Calculated properties

We ran r2SCAN meta-GGA on Co3VSe2S2 [Cmm2] and found that its electric field gradient V_zz at V is -1.64 ×10²¹ V/m², its η of the EFG at V is 0.74, its size of the V NMR quadrupolar coupling C_Q is 2.06 MHz, its highest pure quadrupole resonance frequency of vanadium is 0.416 MHz, its electric field gradient V_zz at Se is -7.15 ×10²¹ V/m² and its η of the EFG at Se is 0.40.

We ran r2SCAN+rVV10 on CsKPdTe2 [Imm2] and found that its electric field gradient V_zz at Cs is 8.10 ×10²¹ V/m², its η of the EFG at Cs is 0.25, its size of the Cs NMR quadrupolar coupling C_Q is 0.672 MHz, its highest pure quadrupole resonance frequency of cesium is 0.143 MHz, its electric field gradient V_zz at K is 1.31 ×10²¹ V/m² and its η of the EFG at K is 0.61.

We ran r2SCAN meta-GGA on Y2W2Si2C [C2/m] and found that its electric field gradient V_zz at Y is 2.22 ×10²¹ V/m², its η of the EFG at Y is 0.12, its electric field gradient V_zz at W is -27.7 ×10²¹ V/m², its η of the EFG at W is 0.32, its electric field gradient V_zz at Si is 2.50 ×10²¹ V/m² and its η of the EFG at Si is 0.66.

When SrIn3Al [I4mm] is calculated with r2SCAN meta-GGA, the electric field gradient V_zz at Sr is 1.54 ×10²¹ V/m², the η of the EFG at Sr is 0.00, the size of the Sr NMR quadrupolar coupling C_Q is 11.4 MHz, the highest pure quadrupole resonance frequency of strontium is 1.89 MHz, the electric field gradient V_zz at Al is -0.76 ×10²¹ V/m² and the η of the EFG at Al is 0.00.